Calculated properties

| compound | space group | case | functional | remark | result | measured |
|---|---|---|---|---|---|---|
| InGaZnO4 (IGZO) | P2/m | Li-Li pair (Li_Zn–Li_Zn), ordered-cation model, N↑ − N↓ equivalent to 1 μB at q = +1 and 0 μB at q = 0 | HISS | this method missed its lab check | (+/0) defect level above the top of the valence band 0.98 eV; (+/0) defect level below the bottom of the conduction band 3.07 eV | - |
| β-gallium(III) oxide | C2/m | Zn-F pair (Zn_Ga–F_O), lowest-energy configuration for each charge state | DD-r2SCAN | not checked against measurements | (+/0) defect level above the top of the valence band 1.24 eV; pressure derivative of the (+1/0) level position above the valence-band maximum -11 meV/GPa; rate of change with pressure of E_C − E_T for the (+1/0) level 56 meV/GPa | - |
| alpha-germanium monoselenide | - | C at an interstitial site | DD-RSH-CAM | a lower state may be missing; a charge may not be stable; this method missed its lab check | (2+/+) defect level above the top of the valence band 0.30 eV | - |
| monoclinic hafnia | - | Mo at an interstitial site | G0W0@r2SCAN + r2SCAN relaxation energies | a lower state may be missing; less sure for a partly filled d or f shell; the host's gap may be too narrow; not converged with the cell's size; not checked against measurements | (-/2-) defect level above the top of the valence band 5.45 eV | - |
| baddeleyite (zirconium dioxide) | - | N substituting for O, O sublattice position coordinated by 3 Zr atoms, mean separation 2.09 Å, total spin magnetization 0 μB (charge state +1), 1 μB (charge state 0) | HSE | one charge is never the lowest (negative U) | (+/0) defect level above the top of the valence band 2.02 eV; (+/0) defect level below the bottom of the conduction band 3.27 eV | - |
| zinc-blende gallium(III) phosphide | F-43m | Ni substituting for Ga, spin state with total moment 2 μB for defect charge -1 and 1 μB for defect charge -2 | HSE | - | (-/2-) defect level above the top of the valence band 1.63 eV; (-/2-) defect level below the bottom of the conduction band 0.62 eV | GaP (F-43m): defect level above the valence band 1.55 eV (for Ni, double acceptor (-/=)), defect level below the conduction band 0.82 eV (for Ni, second acceptor, substitutional, DLTS and transient capacitance) |
| HfSiO4 | I41/amd | interstitial As | G0W0@r2SCAN + r2SCAN relaxation energies | a lower state may be missing; the host's gap may be too narrow; not converged with the cell's size; not checked against measurements | (+/-) defect level above the top of the valence band 4.56 eV; (-/3-) defect level above the top of the valence band 5.60 eV | - |
| ScAl7N8 | Cm | Sr substituting for Sc, chemically ordered alloy | r2SCAN with HSE06 band edges + a polaron self-interaction correction | the host's gap may be too narrow; this method missed its lab check | (0/-) defect level above the top of the valence band 1.98 eV; (0/-) defect level below the bottom of the conduction band 3.37 eV | - |
| 4H-silicon carbide | P6_3mc | vacancy-Cl pair (Vac_Si–Cl_C), C_h–Si_k site pair, total magnetization 1 μ_B (q = 0) and 0 μ_B (q = -1) | HSE | - | (0/-) defect level above the top of the valence band 1.91 eV; (0/-) defect level below the bottom of the conduction band 1.23 eV | - |
| diamond cubic silicon | Fd-3m | Si-Bi pair (Si_i–Bi_Si), overall spin moment 0 μB when the defect charge is +1, 1 μB when it is 0, metastable arrangement when it is +1 | DD-r2SCAN | it has rearranged away from the named sites | (+/0) defect level above the top of the valence band 0.26 eV; (+/0) defect level below the bottom of the conduction band 0.89 eV | - |
| C_Se + V_Se (same atomic plane) in a free-standing 2H-MoSe2 ML | - | - | dielectric-dependent range-separated hybrid r2SCAN | the defect holds the carrier little better than the perfect sheet does; a charge is only barely stable; such values missed their lab check | (-/2-) defect level above the top of the valence band 2.33 eV; (-/2-) defect level below the bottom of the conduction band 0.10 eV; (-1/-2) charge transition level relative to the vacuum level -3.65 eV | - |
| an adatom of Cl on free-standing monolayer WS2 (2H) under 2% biaxial compression | - | - | HSE | a charge is only barely stable; such values missed their lab check | (+/0) defect level above the top of the valence band 0.10 eV; (+/0) defect level below the bottom of the conduction band 2.45 eV; (+1/0) charge transition level relative to the vacuum level -5.93 eV | - |